Relaxed structures from a DFT study of interstitial H in amorphous In-Mg oxide (In:Mg = 5:1)

They can include metastable forms and reference structures, such as a clean host or a free molecule. Learned potentials proposed many of the starting structures, and made any amorphous part.

A periodic cell (HIn50Mg10O85, charge +1), relaxed in HSE06:
146
Lattice="12.3507 0 0 0 12.3507 0 0 0 12.3507" pbc="T T T"
In 5.049 0.397 0.056
O 5.56 9.314 0.061
O 0.757 11.903 0.102
In 11.597 1.114 0.292
In 2.2 6.425 0.358
O 9.501 0.349 0.638
In 11.774 4.3 0.571
O 3.241 4.373 0.554
O 1.918 8.683 0.606
O 8.719 6.896 0.8
In 6.881 7.839 0.752
O 3.726 11.15 0.835
O 5.34 6.448 0.924
O 5.657 2.162 1.06
In 8.498 2.205 1.108
In 5.567 4.258 1.158
O 7.826 4.264 1.215
O 10.569 2.76 1.333
O 10.931 10.145 1.329
In 8.556 10.988 1.306
O 6.542 11.929 1.336
In 10.672 7.945 1.494
In 2.09 12.321 1.756
O 10.995 5.851 1.906
O 7.355 9.377 2.124
In 5.325 10.364 2.135
O 12.226 0.761 2.362
O 2.445 6.429 2.408
O 0.568 3.966 2.455
In 8.975 5.55 2.533
In 2.663 3.741 2.597
O 0.18 7.997 2.645
O 2.909 1.62 2.667
In 2.151 8.705 2.703
Mg 4.48 6.596 2.773
O 4.607 4.648 2.929
Mg 0.484 5.984 2.86
In 5.92 1.268 2.954
O 7.955 1.582 2.992
O 4.337 8.651 3.012
In 11.475 11.267 2.987
O 1.555 10.75 3.061
In 11.41 2.584 3.361
O 9.243 11.023 3.358
O 7.578 6.754 3.546
O 9.979 8.044 3.538
O 4.924 11.895 3.633
O 9.783 4.14 3.872
In 8.238 9.039 4.029
In 8.734 0.351 4.523
O 5.146 2.431 4.457
In 11.784 8.238 4.541
O 10.574 1.238 4.749
O 2.692 3.646 4.736
In 3.24 1.589 4.818
O 0.323 6.121 4.786
O 11.854 10.365 4.822
H 8.028 3.828 4.933
Mg 4.612 4.365 4.871
O 2.168 8.5 4.905
O 6.443 9.762 5.04
O 5.076 6.479 5.149
In 10.964 5.132 5.21
In 4.495 8.583 5.176
In 1.741 10.612 5.259
O 1.749 0.345 5.48
O 12.054 3.394 5.494
In 7.285 6.382 5.504
O 7.347 4.132 5.563
O 7.066 0.792 5.685
In 5.435 11.732 5.664
Mg 1.441 4.041 6.141
O 8.45 8.207 6.127
O 3.764 10.419 6.057
Mg 5.929 2.378 6.3
Mg 1.47 7.18 6.331
O 9.034 11.418 6.284
O 11.958 7.885 6.542
O 4.378 1.018 6.641
O 9.636 5.646 6.641
In 11.026 11.003 6.64
In 10.903 2.184 6.69
O 4.937 4.106 6.829
In 7.046 9.469 7.11
O 2.155 5.532 7.221
O 5.203 8.329 7.219
Mg 5.056 6.197 7.282
O 0.84 10.709 7.268
In 10.132 7.566 7.414
O 11.596 0.465 7.513
O 9.016 2.373 7.48
In 8.231 4.324 7.533
In 1.547 0.454 7.553
O 1.799 2.633 7.621
O 7.056 6.133 7.603
In 8.024 0.385 7.653
O 6.208 11.329 7.697
O 2.267 8.302 7.974
O 10.625 9.518 8.075
In 3.753 9.74 8.102
O 6.553 1.852 8.306
In 3.51 3.814 8.269
O 11.22 3.436 8.598
In 4.892 0.56 8.701
In 0.454 9.275 8.78
O 3.119 11.819 8.783
O 4.311 5.779 9.041
O 7.646 9.182 9.119
In 2.24 6.48 9.167
Mg 7.688 7.188 9.195
O 9.171 11.987 9.244
Mg 11.256 0.075 9.433
O 9.625 7.168 9.393
O 0.3 7.251 9.375
In 0.588 2.922 9.501
O 0.819 0.834 9.555
O 8.062 4.263 9.614
O 4.334 2.501 9.807
O 2.124 4.295 9.899
O 4.609 9.568 9.947
In 9.571 9.88 9.87
In 9.762 3.066 10.052
In 6.45 2.826 10.16
O 11.528 10.614 10.257
O 1.751 9.972 10.566
In 6.441 10.232 10.602
O 5.87 12.296 10.559
In 11.231 6.582 10.677
In 2.056 12.033 10.694
O 10.647 1.343 10.769
In 5.053 6.19 10.939
O 6.983 6.96 10.976
Mg 8.845 0.275 11.086
O 3.233 7.149 11.088
O 8.066 2.123 11.307
O 10.202 4.768 11.342
O 6.013 4.41 11.445
In 2.776 3.015 11.469
O 8.341 10.553 11.52
In 8.159 5.303 11.687
In 3.491 9.288 11.698
O 0.563 2.767 11.767
O 11.073 8.277 11.828
O 3.094 1.035 11.911
O 0.431 5.807 11.958
In 0.09 9.867 12.068

A periodic cell (HIn50Mg10O85, charge -1), relaxed in r2SCAN:
146
Lattice="12.3507 0 0 0 12.3507 0 0 0 12.3507" pbc="T T T"
In 5.022 0.37 0.006
O 5.566 9.291 0.057
O 0.846 11.923 0.163
In 11.737 1.141 0.393
In 2.273 6.405 0.413
In 11.777 4.328 0.54
O 3.316 4.425 0.505
O 8.779 6.944 0.693
O 2.062 8.562 0.708
O 9.584 0.347 0.776
In 6.913 7.828 0.766
O 3.715 11.124 0.794
O 5.345 6.44 0.854
O 5.459 2.181 0.975
In 8.605 2.24 1.042
In 5.629 4.259 1.114
O 7.883 4.3 1.081
O 10.657 2.767 1.338
In 8.482 11.017 1.361
O 6.481 11.964 1.358
In 10.612 7.998 1.479
O 10.799 10.195 1.468
O 10.917 5.859 1.931
In 2.111 12.246 1.897
In 5.282 10.33 2.149
O 7.294 9.372 2.173
O 12.322 0.726 2.449
O 0.58 3.998 2.431
In 8.909 5.529 2.524
O 2.325 6.247 2.485
O 2.887 1.676 2.643
In 2.703 3.906 2.593
O 0.141 8.001 2.631
In 2.227 8.522 2.796
In 5.813 1.261 2.86
O 7.752 1.925 2.856
O 4.709 4.661 2.92
Mg 0.377 5.983 2.907
Mg 5.119 6.592 2.948
O 4.449 8.551 3.059
O 1.93 10.611 3.149
O 7.18 6.532 3.213
In 10.936 11.718 3.293
In 11.576 2.611 3.353
O 8.958 11.187 3.422
O 9.797 8.133 3.462
O 4.846 11.897 3.619
O 9.785 3.895 3.78
In 8.259 9.355 4.124
O 5.127 2.409 4.451
In 11.612 8.308 4.467
O 10.478 1.216 4.568
In 8.505 2.322 4.708
O 2.693 3.693 4.73
H 9.249 6.145 4.702
In 3.201 1.606 4.789
O 0.089 6.199 4.833
O 11.766 10.451 4.785
Mg 4.654 4.36 4.855
O 2.239 8.411 4.968
O 6.439 9.81 5.096
O 5.16 6.48 5.155
In 4.535 8.584 5.231
In 1.749 10.586 5.234
In 10.739 5.1 5.252
In 7.387 6.308 5.324
O 1.684 0.365 5.447
O 12.05 3.412 5.414
O 7.337 4.085 5.547
O 7.109 0.908 5.638
In 5.493 11.786 5.618
O 3.788 10.447 6.048
Mg 1.41 4.027 6.134
O 8.544 8.153 6.128
Mg 5.88 2.437 6.33
Mg 1.372 7.157 6.283
O 11.918 8.173 6.511
O 4.334 1.039 6.633
In 11.094 2.049 6.627
In 11.005 10.746 6.744
O 8.922 10.975 6.728
O 9.076 2.434 6.82
O 4.872 4.125 6.807
In 7.253 9.59 7.128
O 2.072 5.52 7.191
O 10.029 5.461 7.154
O 0.916 10.635 7.248
Mg 5.152 6.179 7.256
O 5.314 8.355 7.275
O 11.592 0.277 7.448
In 1.573 0.397 7.539
In 8.072 0.45 7.489
In 8.243 4.324 7.465
O 7.133 6.154 7.534
In 10.216 7.515 7.517
O 1.734 2.598 7.607
O 6.174 11.381 7.68
O 2.358 8.237 7.984
In 3.844 9.739 8.064
O 6.58 1.924 8.234
In 3.472 3.778 8.242
O 10.816 9.463 8.467
O 11.192 3.087 8.554
In 4.905 0.563 8.655
In 0.594 9.146 8.727
O 3.12 11.78 8.785
O 4.338 5.745 9.003
Mg 7.591 7.241 9.113
O 9.208 0.624 9.193
In 2.255 6.404 9.151
O 0.236 7.09 9.218
O 7.656 9.231 9.193
Mg 11.207 0.201 9.412
O 0.807 0.752 9.533
O 8.09 4.132 9.55
O 9.539 7.244 9.533
In 0.547 2.856 9.613
O 4.333 2.481 9.768
O 2.106 4.269 9.882
In 9.652 2.774 9.957
O 4.502 9.659 10.006
In 6.476 2.71 10.178
In 9.609 9.424 10.248
O 5.863 12.331 10.506
O 1.414 9.942 10.598
In 6.405 10.258 10.613
In 11.26 6.534 10.672
O 10.854 11.09 10.711
In 2.068 11.97 10.688
O 10.875 1.452 10.929
In 5.041 6.155 10.937
O 6.972 6.945 10.911
O 3.2 7.125 11.033
Mg 9.182 0.102 11.146
O 10.261 4.716 11.255
O 8.081 2.003 11.364
O 6.04 4.368 11.376
In 2.877 3.008 11.464
In 8.218 5.309 11.546
O 8.274 10.561 11.567
O 10.982 8.375 11.705
In 3.461 9.256 11.75
O 3.1 1.006 11.825
O 0.703 2.816 11.833
O 0.421 5.908 12.017
In 12.139 10.139 12.127

A periodic cell (HIn50Mg10O85, charge -1), relaxed in HSE06:
146
Lattice="12.3507 0 0 0 12.3507 0 0 0 12.3507" pbc="T T T"
In 5.009 0.376 0.016
O 5.574 9.29 0.036
O 0.832 11.937 0.17
In 11.733 1.16 0.398
In 2.28 6.387 0.41
In 11.771 4.338 0.536
O 3.304 4.399 0.511
O 8.765 6.952 0.696
In 6.91 7.834 0.741
O 2.167 8.513 0.737
O 9.564 0.35 0.769
O 3.716 11.133 0.807
O 5.379 6.426 0.86
O 5.443 2.169 1.01
In 8.606 2.242 1.04
In 5.614 4.246 1.117
O 7.88 4.299 1.085
O 10.651 2.779 1.329
In 8.467 11.023 1.345
O 10.78 10.195 1.447
O 6.471 11.956 1.351
In 10.61 8.011 1.474
O 10.903 5.875 1.919
In 2.089 12.222 1.914
In 5.275 10.331 2.148
O 7.28 9.371 2.153
O 0.56 3.991 2.428
O 12.277 0.719 2.45
In 8.91 5.531 2.518
O 2.296 6.221 2.476
In 2.683 3.911 2.603
O 0.142 8.016 2.629
O 2.832 1.658 2.659
In 2.237 8.5 2.812
In 5.844 1.246 2.872
O 7.769 1.925 2.859
O 4.696 4.67 2.918
Mg 0.358 5.989 2.891
Mg 5.165 6.588 2.958
O 4.466 8.549 3.076
O 7.21 6.525 3.248
O 1.941 10.595 3.166
In 10.908 11.731 3.316
In 11.559 2.619 3.35
O 8.949 11.169 3.401
O 9.802 8.159 3.455
O 4.89 11.889 3.629
O 9.787 3.91 3.784
In 8.242 9.341 4.093
O 5.127 2.402 4.441
In 11.607 8.32 4.457
O 10.467 1.236 4.566
In 8.502 2.339 4.713
O 2.69 3.676 4.728
H 9.279 6.176 4.715
In 3.209 1.601 4.784
Mg 4.647 4.351 4.849
O 0.079 6.205 4.812
O 11.742 10.459 4.793
O 2.252 8.407 4.974
O 6.462 9.806 5.107
In 10.749 5.106 5.25
O 5.183 6.482 5.164
In 4.558 8.578 5.238
In 1.768 10.574 5.247
In 7.403 6.301 5.343
O 12.046 3.412 5.424
O 1.727 0.342 5.466
O 7.117 0.914 5.64
O 7.356 4.091 5.562
In 5.501 11.783 5.629
Mg 1.416 4.013 6.139
O 8.544 8.156 6.144
O 3.804 10.43 6.054
Mg 5.876 2.429 6.329
Mg 1.358 7.15 6.266
O 11.906 8.155 6.492
O 4.353 1.028 6.627
In 11.085 2.056 6.629
O 9.08 2.441 6.817
O 4.86 4.116 6.799
In 11.013 10.752 6.755
O 8.935 10.991 6.776
O 10.035 5.465 7.145
In 7.269 9.601 7.128
O 2.048 5.524 7.188
O 0.91 10.627 7.245
Mg 5.167 6.166 7.252
O 5.322 8.357 7.275
O 11.598 0.287 7.437
In 1.569 0.388 7.543
In 8.068 0.463 7.491
In 8.266 4.329 7.47
O 7.143 6.143 7.54
In 10.21 7.519 7.498
O 1.751 2.591 7.612
O 6.183 11.384 7.678
O 2.361 8.247 8.002
In 3.854 9.728 8.065
O 6.572 1.914 8.24
In 3.483 3.769 8.246
O 10.836 9.458 8.458
O 11.194 3.062 8.571
In 4.902 0.56 8.657
In 0.601 9.145 8.736
O 3.115 11.786 8.782
O 4.337 5.737 8.99
In 2.263 6.401 9.136
Mg 7.603 7.24 9.107
O 9.199 0.663 9.19
O 7.644 9.231 9.195
O 0.262 7.1 9.251
Mg 11.194 0.234 9.402
O 0.802 0.754 9.529
O 8.1 4.12 9.546
O 9.553 7.264 9.511
In 0.561 2.855 9.596
O 4.345 2.487 9.762
O 2.114 4.255 9.875
In 9.652 2.771 9.967
O 4.488 9.682 10.01
In 6.482 2.716 10.168
In 9.598 9.429 10.218
O 5.838 12.324 10.517
O 1.378 9.96 10.617
In 6.399 10.27 10.608
In 11.265 6.559 10.679
O 10.817 11.104 10.671
In 2.055 11.969 10.683
O 10.862 1.451 10.945
In 5.051 6.129 10.92
O 6.975 6.912 10.894
O 3.22 7.092 11.03
Mg 9.179 0.111 11.139
O 10.255 4.751 11.256
O 8.07 2.021 11.37
O 6.032 4.353 11.383
In 2.863 3.002 11.462
In 8.217 5.303 11.563
O 8.269 10.559 11.553
O 10.967 8.394 11.697
O 3.104 1.005 11.786
O 0.69 2.826 11.815
In 3.485 9.236 11.751
O 0.415 5.917 12.034
In 12.07 10.196 12.098

A periodic cell (HIn50Mg10O85, charge -1), relaxed in r2SCAN:
146
Lattice="12.3507 0 0 0 12.3507 0 0 0 12.3507" pbc="T T T"
In 5.035 0.371 0.004
O 5.574 9.289 0.067
O 0.847 11.954 0.174
In 11.708 1.14 0.404
In 2.341 6.403 0.44
O 3.306 4.412 0.525
In 11.796 4.31 0.562
O 8.778 6.967 0.672
O 2.095 8.545 0.724
O 9.559 0.363 0.758
O 5.279 6.455 0.826
In 6.89 7.807 0.825
O 3.709 11.13 0.792
O 5.468 2.194 0.957
In 8.585 2.258 1.032
O 7.874 4.317 1.049
In 5.616 4.279 1.093
O 10.645 2.766 1.346
In 8.473 11.032 1.365
O 6.473 11.976 1.376
In 10.608 8.028 1.499
O 10.797 10.233 1.489
O 10.919 5.872 1.91
In 2.113 12.261 1.91
O 7.281 9.391 2.176
In 5.271 10.351 2.17
O 12.306 0.727 2.462
O 0.57 4.004 2.452
In 8.905 5.537 2.5
O 2.336 6.25 2.517
In 2.693 3.909 2.611
O 2.874 1.695 2.65
O 0.133 8.018 2.656
In 2.213 8.539 2.807
In 5.791 1.289 2.854
O 7.734 1.945 2.851
O 4.707 4.647 2.915
Mg 0.374 6 2.904
Mg 5.059 6.588 2.944
O 4.437 8.564 3.045
O 7.139 6.524 3.129
O 1.905 10.626 3.155
In 10.93 11.717 3.325
In 11.563 2.607 3.362
O 9.771 8.142 3.435
O 8.944 11.205 3.425
O 4.784 11.945 3.611
O 9.772 3.892 3.76
In 8.217 9.381 4.122
O 5.119 2.411 4.469
In 11.549 8.293 4.485
O 10.458 1.217 4.579
In 8.486 2.334 4.705
O 2.688 3.7 4.748
H 9.246 6.147 4.659
In 3.191 1.61 4.795
O 0.061 6.211 4.831
O 11.752 10.437 4.811
Mg 4.663 4.363 4.855
O 2.264 8.425 4.972
O 5.14 6.488 5.135
O 6.354 9.902 5.057
In 10.711 5.102 5.227
In 4.532 8.616 5.217
In 1.728 10.594 5.243
In 7.362 6.351 5.273
O 12.027 3.415 5.42
O 1.667 0.377 5.453
O 7.334 4.12 5.524
O 7.099 0.916 5.648
In 5.459 11.809 5.616
O 8.349 8.179 5.921
Mg 1.388 4.022 6.142
O 3.752 10.47 6.07
Mg 1.397 7.172 6.25
Mg 5.867 2.435 6.345
O 11.973 8.197 6.51
In 11.073 2.035 6.627
O 4.314 1.05 6.656
O 9.059 2.457 6.818
O 4.874 4.132 6.81
In 11.003 10.7 6.782
O 8.926 10.951 6.754
In 7.236 9.575 7.092
O 10.053 5.449 7.157
O 2.016 5.535 7.193
Mg 5.163 6.192 7.246
O 5.294 8.358 7.254
O 0.923 10.647 7.271
O 11.578 0.261 7.449
In 8.226 4.352 7.447
In 1.578 0.403 7.547
In 8.063 0.437 7.488
O 7.136 6.171 7.529
O 1.731 2.603 7.616
O 6.169 11.375 7.68
In 10.66 7.302 7.82
O 2.343 8.238 8.035
In 3.854 9.742 8.067
O 6.574 1.924 8.243
In 3.473 3.77 8.241
O 10.878 9.419 8.522
O 11.189 3.081 8.552
In 4.913 0.551 8.671
In 0.653 9.212 8.795
O 3.121 11.775 8.812
O 4.316 5.748 8.976
In 2.228 6.387 9.146
Mg 7.653 7.243 9.088
O 9.204 0.632 9.186
O 0.123 7.068 9.189
O 7.687 9.229 9.169
Mg 11.202 0.216 9.412
O 0.806 0.751 9.537
O 8.098 4.156 9.541
In 0.535 2.854 9.626
O 9.567 7.209 9.636
O 4.325 2.48 9.773
In 9.642 2.78 9.948
O 2.094 4.274 9.879
O 4.515 9.61 10.004
In 6.469 2.746 10.169
In 9.611 9.43 10.258
O 5.86 12.291 10.511
In 6.416 10.219 10.61
O 1.429 9.96 10.651
O 10.854 11.103 10.712
In 2.077 11.996 10.71
In 11.281 6.542 10.822
O 10.872 1.468 10.927
In 5.045 6.198 10.889
O 6.973 6.966 10.883
O 3.171 7.122 11.009
Mg 9.159 0.114 11.135
O 8.065 2.014 11.349
O 10.274 4.708 11.284
O 6.016 4.399 11.355
In 2.876 3.017 11.466
In 8.225 5.341 11.524
O 8.278 10.563 11.565
O 11.01 8.411 11.744
O 3.112 1.022 11.844
O 0.705 2.812 11.839
In 3.479 9.259 11.765
O 0.476 5.892 12.054
In 12.127 10.186 12.155

A periodic cell (HIn50Mg10O85, charge -1), relaxed in HSE06:
146
Lattice="12.3507 0 0 0 12.3507 0 0 0 12.3507" pbc="T T T"
In 5.024 0.375 0.015
O 5.587 9.284 0.042
O 0.834 11.969 0.181
In 11.7 1.155 0.41
In 2.35 6.386 0.437
O 3.294 4.389 0.529
In 11.791 4.316 0.557
O 8.762 6.974 0.673
O 2.187 8.504 0.745
O 9.539 0.364 0.751
O 5.312 6.439 0.828
In 6.887 7.812 0.806
O 3.712 11.136 0.805
O 5.453 2.181 0.993
In 8.586 2.257 1.03
O 7.87 4.313 1.049
In 5.602 4.266 1.097
O 10.639 2.775 1.337
In 8.458 11.037 1.353
O 6.463 11.966 1.373
In 10.604 8.043 1.501
O 10.781 10.238 1.475
O 10.904 5.887 1.896
In 2.093 12.24 1.926
O 7.264 9.389 2.162
In 5.263 10.356 2.177
O 0.55 3.997 2.448
O 12.259 0.721 2.464
In 8.907 5.534 2.491
O 2.308 6.229 2.505
In 2.673 3.911 2.619
O 2.815 1.682 2.665
O 0.133 8.035 2.655
In 2.22 8.521 2.817
In 5.823 1.278 2.869
O 7.753 1.943 2.855
O 4.689 4.654 2.911
Mg 0.355 6.007 2.884
Mg 5.1 6.583 2.952
O 4.45 8.563 3.058
O 7.163 6.503 3.151
O 1.917 10.613 3.171
In 10.902 11.724 3.346
In 11.546 2.613 3.36
O 9.778 8.168 3.43
O 8.935 11.185 3.406
O 4.813 11.95 3.619
O 9.774 3.904 3.763
In 8.194 9.37 4.097
O 5.119 2.41 4.46
In 11.545 8.302 4.477
O 10.447 1.234 4.58
In 8.484 2.352 4.712
O 2.682 3.685 4.746
H 9.276 6.175 4.669
In 3.199 1.606 4.787
O 0.053 6.217 4.806
O 11.731 10.442 4.821
Mg 4.648 4.357 4.85
O 2.277 8.423 4.974
O 5.155 6.491 5.14
O 6.352 9.919 5.061
In 10.72 5.111 5.223
In 4.548 8.615 5.221
In 7.369 6.345 5.279
In 1.743 10.585 5.254
O 12.021 3.416 5.43
O 1.707 0.359 5.473
O 7.36 4.131 5.54
In 5.461 11.81 5.626
O 7.107 0.923 5.651
O 8.302 8.191 5.885
Mg 1.392 4.009 6.148
O 3.759 10.456 6.081
Mg 1.384 7.158 6.216
Mg 5.865 2.43 6.344
O 11.971 8.174 6.493
In 11.063 2.041 6.627
O 4.332 1.043 6.651
O 9.062 2.465 6.818
O 4.863 4.125 6.802
In 11.007 10.704 6.794
O 8.936 10.956 6.801
In 7.24 9.581 7.085
O 1.987 5.543 7.188
O 10.077 5.454 7.156
Mg 5.181 6.182 7.241
O 5.298 8.362 7.252
O 0.917 10.643 7.268
O 11.58 0.27 7.438
In 8.258 4.364 7.45
In 8.056 0.443 7.49
O 7.152 6.165 7.533
In 1.574 0.396 7.551
O 1.749 2.599 7.622
O 6.177 11.379 7.682
In 10.725 7.276 7.847
O 2.347 8.251 8.066
In 3.863 9.733 8.069
In 3.488 3.759 8.246
O 6.565 1.911 8.251
O 10.908 9.41 8.516
O 11.192 3.053 8.569
In 4.91 0.548 8.673
In 0.667 9.225 8.809
O 3.114 11.787 8.81
O 4.317 5.74 8.961
In 2.241 6.385 9.129
Mg 7.674 7.239 9.082
O 9.194 0.662 9.183
O 0.139 7.07 9.217
O 7.677 9.225 9.166
Mg 11.191 0.246 9.401
O 0.8 0.755 9.533
O 8.111 4.142 9.537
In 0.551 2.856 9.606
O 9.589 7.23 9.625
O 4.335 2.486 9.767
O 2.104 4.264 9.87
In 9.64 2.77 9.954
O 4.502 9.643 10.008
In 6.476 2.749 10.158
In 9.604 9.434 10.227
O 5.838 12.286 10.523
In 6.414 10.232 10.602
O 1.397 9.981 10.67
O 10.823 11.113 10.674
In 2.063 12 10.706
In 11.287 6.567 10.847
O 10.856 1.461 10.943
In 5.056 6.169 10.873
O 6.979 6.924 10.861
O 3.193 7.089 11.006
Mg 9.159 0.117 11.13
O 10.272 4.743 11.29
O 8.055 2.028 11.354
O 6.002 4.377 11.361
In 2.864 3.012 11.463
In 8.227 5.333 11.539
O 8.276 10.56 11.552
O 11 8.431 11.748
O 3.117 1.021 11.809
O 0.693 2.822 11.817
In 3.506 9.244 11.769
O 0.472 5.9 12.075
In 12.065 10.239 12.133
